With DFT (r2SCAN), we obtain for rhombohedral ordered K0.2Na0.8Cl (No. 166) a dNN(Na–Cl) of 2.82 angstrom and a dNN(K–Cl) of 3.07 angstrom.
With r2SCAN+rVV10, we obtain for rhombohedral KGdPo2 (No. 166) a dNN(Gd–Po) of 3.20 angstrom and a dNN(K–Po) of 3.55 angstrom.
With DFT (r2SCAN), we obtain for orthorhombic LaPd2Si (No. 63) a dNN(Pd–Si) of 2.49 angstrom and a dNN(La–Si) of 3.07 angstrom.
Calculations on tetragonal Li2GeMoN4 (No. 82) with DFT (r2SCAN) yield a dNN(Ge–N) of 1.85 angstrom, a dNN(Mo–N) of 1.85 angstrom and a dNN(Li–N) of 2.10 angstrom.
With DFT (r2SCAN), we obtain for orthorhombic K3(BF4)F2 (No. 36) a dNN(B–F) of 1.38 angstrom and a dNN(K–F) of 2.52 angstrom.
With DFT (r2SCAN), we obtain for orthorhombic Ca2Cu5Zn4 (No. 69) a dNN(Cu–Zn) of 2.44 angstrom and a dNN(Ca–Zn) of 3.01 angstrom.
Calculations on Cs2K3NiAs2 (P63/mmc) with r2SCAN+rVV10 yield a dNN(Ni–As) of 2.27 angstrom, a dNN(K–Ni) of 3.32 angstrom, a dNN(K–As) of 3.35 angstrom and a dNN(Cs–As) of 3.73 angstrom.
Calculations on orthorhombic Cs2CaIBr3 (No. 71) with r2SCAN+rVV10 yield a dNN(Ca–Br) of 2.82 angstrom, a dNN(Ca–I) of 3.01 angstrom and a dNN(Cs–Br) of 3.52 angstrom.
Calculations on rhombohedral K2Mg(SeO3)2 (No. 166) with DFT (r2SCAN) yield a dNN(Se–O) of 1.70 angstrom, a dNN(Mg–O) of 2.13 angstrom and a dNN(K–O) of 2.78 angstrom.
Calculations on monoclinic Na2EuGe6O14 (No. 5) with DFT (r2SCAN) yield a dNN(Ge–O) of 1.69 angstrom, a dNN(Na–O) of 2.44 angstrom and a dNN(Eu–O) of 2.49 angstrom.
With r2SCAN+rVV10, we obtain for cubic Fr2LiSbAt6 (No. 225) a dNN(Li–At) of 3.02 angstrom, a dNN(Sb–At) of 3.09 angstrom and a dNN(Fr–At) of 4.32 angstrom.
Calculations on tetragonal BaIrZn2Al (No. 123) with DFT (r2SCAN) yield a dNN(Ir–Al) of 2.36 angstrom, a dNN(Ir–Zn) of 2.47 angstrom and a dNN(Ba–Zn) of 3.42 angstrom.